DFT results

PET-OMAD-S (machine-learned potential) predicts that BaCa (Pmmn) has a formation energy of 0.04 eV per atom.

GGA-PBEsol gives AlAs₄Ga₆P₃ (R3m, no. 160) a formation energy of -0.36 eV per atom.

PET-OMat-S (machine-learned potential) predicts that AgAl₃Co₂ (P4/mmm, no. 123) has a formation energy of -0.42 eV per atom.

r²SCAN predicts that Al6NP5 (P3m1) has a formation energy of -0.70 eV per atom.